First-principles data

crystal; case; theory; ΔH_f [eV atom⁻¹]
cubic double perovskite Ba₂ScTaO₆; P4/mmm order with 100% unlike pairs; PBEsol; -3.33